Simulation summary

r2SCAN+D3(BJ) run on SiH3I [Pmn2_1, orthorhombic], at a pressure of 1.5 GPa (remark: without LO-TO splitting) finished: highest phonon wavenumber at q = 0 (without LO–TO splitting) = 2280 cm-1
LDA run on NaInS2 (sodium indium sulfide) [C2, monoclinic] finished: CBM effective mass = 0.18 mₑ